Calculated properties

A neutral Cd-site vacancy (site 4 of 5) in trigonal Cd5ZnSTe5 [P3m1] (36-atom cell) was studied in DFT-PBEsol (remark: doubtful: the moment doesn't fit the electron count, so bands are partly filled on this k-mesh), where its net magnetic moment of the simulation cell (spin only) equals 0.622 μB and its maximum site-projected spin moment equals 0.050 μB.

Neutral antisite Al on the P sublattice (next to 4 In) in monoclinic In6AlP2As5 [Cm] (42-atom cell) was studied in rMS-RPBEl (remark: doubtful: the moment doesn't fit the electron count, so bands are partly filled on this k-mesh), where its net magnetic moment of the simulation cell (spin only) equals 1.001 μB and its maximum site-projected spin moment equals 0.070 μB.

Within DD-PBE0, Cl on the Te site in monoclinic CoTeBr [Cm] (1 in 12) (remark: doubtful: the k-mesh, or the interpolation on it, may be too coarse) is found to have a net magnetic moment of the simulation cell (spin only) of 5 μB and a maximum site-projected spin moment of 2.120 μB.

Within optPBE-vdW, Ni on the Ga site in TlSe-type In0.5Ga0.5Te (1 in 8) (remark: doubtful: the moment doesn't fit the electron count, so bands are partly filled on this k-mesh) is found to have a net magnetic moment of the simulation cell (spin only) of 1.831 μB and a maximum site-projected spin moment of 0.872 μB.

A neutral B-site vacancy (site 2 of 2) in trigonal Ga2BP3 [P3m1] (48-atom cell) was studied in DD-r2SCANH (remark: doubtful), where its net magnetic moment of the simulation cell (spin only) equals 1 μB.

A neutral I-site vacancy (site 2 of 3) in rhombohedral ordered Na0.8Li0.2I [R-3m] (30-atom cell) was studied in DFT-r2SCAN, where its net magnetic moment of the simulation cell (spin only) equals 1 μB and its maximum site-projected spin moment equals 0.032 μB.

A neutral O vacancy (3-fold site) in MnHfAs2O8 [I-4m2] (36-atom cell) was studied in r2SCAN+rVV10 (remark: not the ground state), where its net magnetic moment of the simulation cell (spin only) equals 15 μB and its maximum site-projected spin moment equals 4.417 μB.

Bi on the Se site (site 2 of 3) in monoclinic SrPSe3 [P21/c] (1 in 24) was studied in MGGAC, where its net magnetic moment of the simulation cell (spin only) equals 1.005 μB and its maximum site-projected spin moment equals 0.362 μB.

Within DFT-r2SCAN, a neutral S-site vacancy (4-fold site) in orthorhombic Fe2TlS3 [Cmcm] (24-atom cell) (remark: doubtful: the cells may be in different spin or electronic states, so their differences needn't come from the stated change) is found to have a net magnetic moment of the simulation cell (spin only) of 25.97 μB.

A neutral Cs vacancy (next to 4 Cs, 3 Cu, 4 Rb and 3 Sb) in Cs3Rb2CuSb2 [R-3m] (32-atom cell) was studied in Hartree-Fock, where its net magnetic moment of the simulation cell (spin only) equals 1 μB and its maximum site-projected spin moment equals 0.254 μB.

Within r2SCAN-L, Be substituting for Si in Mg2SiO4 [P-3m1] (1 in 6) is found to have a net magnetic moment of the simulation cell (spin only) of 2 μB and a maximum site-projected spin moment of 0.433 μB.

A neutral I vacancy in NbVI6 [P-31m] (24-atom cell) was studied in r2SCAN0, where its net magnetic moment of the simulation cell (spin only) equals 5 μB and its maximum site-projected spin moment equals 2.602 μB.